Calculated properties

At the TASK level, P_In near the Al2O3/In-terminated InP(001) interface (site 0.4 Å inside InP from interface 1, where the upper (001) face of InP, terminated by cations, meets Al2O3, with 3 O and 2 P nearest neighbours) (remark: one site in one model; a charge may be bound only by the small cell; the same calculation in HSE06 missed its lab check) shows a thermodynamic charge transition level ε(0/-2) referenced to the InP valence band maximum of 1.42 eV. According to TASK, an In dangling bond (backed by two P and one O) with added F near the interface of HfO2 on In-terminated InP(001) (1.0 Å into the InP from interface 2, the lower cation-terminated (001) face of InP against HfO2) (remark: one site in one model; one charge is only metastable; a lower structure may be missing; the passivant also bonds to other atoms; the passivant doesn't stay bonded at the defect; the defect moves or rebonds away from this site; its depth differs with its charge; the same calculation in HSE06 missed its lab check) has a thermodynamic charge transition level ε(+2/+1) referenced to the InP valence band maximum of 2.05 eV.